First-principles data

r2SCAN predicts that the (11-20) facet of trigonal BeCdSSe [P3m1] (13.3 Å thick film) has an IP of 5.4 eV.
r2SCAN predicts that a neutral Sn-on-In antisite (next to 1 In, 6 Ni and 2 Sn) in Ni2InSn [Pmm2] (24-atom cell, from the pure elements) has a formation energy of 0.1 eV.
r2SCAN gives the (010) facet of monoclinic ordered Mg0.25Zn0.75S [Cm] (5.8 Å thick film) a surface energy of 0.6 J/m².
PET-OMat-S (machine-learned potential) gives the (100) facet of monoclinic MgLa2Co2 [C2/m] (8.7 Å thick film) a surface energy of 0.7 J/m².